DFT results

Formula & Theory & Remark & Migration barrier of the pair of substitutional S and a vacancy on Cu sites (along [1-10]) [eV] & Migration barrier of the pair of substitutional S and a vacancy on Cu sites (along [11-3]) [eV] & Migration barrier of the S interstitial or interstitialcy (along [1-10]) [eV] & Migration barrier of the S interstitial or interstitialcy (along [11-3]) [eV] \\
\hline
S diffusion along the Σ11 (332)[1-10] symmetric tilt grain boundary in fcc Cu & PBEsol & the same calculation in r2SCAN missed its lab check & 0.93 & 1.10 & 0.65 & 1.73 \\